SrCaLa2Co in P4/mmm | DFT-r2SCAN | real part ε1 of the complex permittivity for 633 nm light -3.9 | Im(ε) at 633 nm 16
Au4 La1 Mg1 Y2 in R-3m | DFT-r2SCAN | stiffness coefficient c11 115 GPa | stiffness coefficient c12 62.9 GPa | stiffness coefficient c13 49.7 GPa | stiffness coefficient c33 87.7 GPa | stiffness coefficient c44 16.2 GPa | stiffness coefficient c14 7.8 GPa